First-principles data

r2SCAN predicts that monoclinic Ni2Sr2Zn (C2/c, no. 15) has a states at the Fermi level of 0.49 per eV per atom.
r2SCAN predicts that orthorhombic PPd4Si (Pnma, no. 62) has a formation energy of -0.59 eV/atom.
r2SCAN predicts that ScAgAu2 (Pmmn) has a colour CIELAB (L*) of 79, a colour CIELAB (a*) of 0.00, a colour CIELAB (b*) of 15 and a colour CIELAB (C*) of 15.
r2SCAN gives Ti2PtN (Cmcm) an absorption of a small sphere in water (400 to 700 nm) of 12 μm²/μm³ and an absorption of a small sphere in water (700 to 1350 nm) of 4.0 μm²/μm³.
r²SCAN+rVV10 predicts that triclinic C26H31N3O6 (P1, no. 1) has a formation energy of -0.23 eV/atom.
HSE06 gives CsLiTlCl3 (P21/m) a calculated least direct gap of 4.72 eV, a calculated band gap with spin-orbit coupling of 4.54 eV and a calculated least direct gap with spin-orbit coupling of 4.55 eV.
r²SCAN+U+rVV10 gives monoclinic ordered K0.5Li0.5FeCl4 (C2/m, no. 12) an electron mass (at 3° from the normal to the bc plane) of 27 m_e, an electron mass (along b) of 36 m_e and an electron mass (at 3° from c) of 48 m_e.
HSE06 gives SrV4O10 (P-1) a calculated band gap of 2.52 eV.
r2SCAN gives orthorhombic Ga5InLa12 (Immm, no. 71) a states at the Fermi level of 0.87 per eV per atom.
r2SCAN predicts that MgZrZnAl (Pmmm) has a reflectance (450 nm) of 45 %, a reflectance (550 nm) of 51 %, a reflectance (633 nm) of 49 % and a reflectance (650 nm) of 49 %.
r2SCAN gives tetragonal AgCrTi (P4/nmm, no. 129) a bulk modulus of 109 GPa.
r2SCAN predicts that Ni12Pt2Si7 (P-6) has a plasma frequency of 4.17 eV, a rms Fermi velocity of 4.46 ×10⁵ m/s, a resistivity times mean free path of 13.4 ×10⁻¹⁶ Ω m², a lowest plasma frequency of 3.79 eV, a highest plasma frequency of 4.84 eV and a resistivity times mean free path along best axis of 8.62 ×10⁻¹⁶ Ω m².
r2SCAN predicts that GdRu2B2 (Fddd) has a calculated band gap of 0.00 eV.
r2SCAN predicts that Tc8N (P-3m1) has a plasma frequency of 5.16 eV, a rms Fermi velocity of 4.27 ×10⁵ m/s, a resistivity times mean free path of 8.44 ×10⁻¹⁶ Ω m², a lowest plasma frequency of 4.80 eV, a highest plasma frequency of 5.81 eV and a resistivity times mean free path along best axis of 6.94 ×10⁻¹⁶ Ω m².
r²SCAN+U predicts that Na2TlMoF6 (P21/c) has an effective density of valence states at 300 K of 2.5e+20 per cm³, a distance to the next valence band of its spin of 0.00 eV and a distance to the valence top of the other spin of 1.91 eV.
r2SCAN predicts that monoclinic Fe7Ni3 (C2/m, no. 12) has a plasma frequency of 6.13 eV, a rms Fermi velocity of 4.98 ×10⁵ m/s, a resistivity times mean free path of 9.84 ×10⁻¹⁶ Ω m², a lowest plasma frequency of 5.93 eV, a highest plasma frequency of 6.23 eV and a resistivity times mean free path along best axis of 8.07 ×10⁻¹⁶ Ω m².
r2SCAN gives tetragonal AlGe3Rh4Y2 (P-4m2, no. 115) an interband ε2 (0.5 eV) of 65, an interband ε2 (0.75 eV) of 43, an interband ε2 (1 eV) of 35, an interband ε2 (1.25 eV) of 23, an interband ε2 (1.5 eV) of 19 and an interband ε2 (2 eV) of 14.
r2SCAN gives orthorhombic Ga4La3Mg4 (Immm, no. 71) a volume of 24.2 Å³/atom.
r²SCAN+rVV10 shifted to the HSE06 gap gives Sr3In2P4 (Pnnm) a calculated onset above band gap of 0.12 eV, an onset of direct absorption at 10 per μm of 2.64 eV, a direct absorption at 589 nm of 4.1 per μm and an efficiency of an ideal solar cell 0.5 μm thick by direct absorption of 29.2 %.
r²SCAN+rVV10 predicts that tetragonal Ag3CuIn4Te8 (P-4, no. 81) has an electron density of states mass of 0.063 m_e, an effective density of conduction states at 300 K of 3.9e+17 per cm³, a distance to the next conduction band of 0.95 eV, a hole mass of 0.55 m_e, a hole density of states mass of 0.98 m_e and an effective density of valence states at 300 K of 2.4e+19 per cm³.
HSE06 predicts that Cs3HS2O8 (C2/m) has a calculated least direct gap of 7.24 eV and a calculated band gap with spin-orbit coupling of 7.24 eV.
r²SCAN+rVV10 gives monoclinic C9H4CoN2O4 (P21/c, no. 14) an electron mass (at 13° from the normal to the bc plane) of 16 m_e and an electron mass (along b) of 18 m_e.
r²SCAN+rVV10 gives monoclinic AcPr2S6Tl3 (C2/m, no. 12) (remark: 4f levels left out) an energy above hull of 17 meV/atom, a density of 6.27 g/cm³ and a formation energy with spin-orbit coupling of -1.642 eV/atom.
r²SCAN+rVV10 gives monoclinic CTe2Y3 (C2/c, no. 15) a plasma frequency of 2.90 eV, a rms Fermi velocity of 4.61 ×10⁵ m/s, a resistivity times mean free path of 28.3 ×10⁻¹⁶ Ω m², a lowest plasma frequency of 2.04 eV, a highest plasma frequency of 3.31 eV and a resistivity times mean free path along best axis of 22.1 ×10⁻¹⁶ Ω m².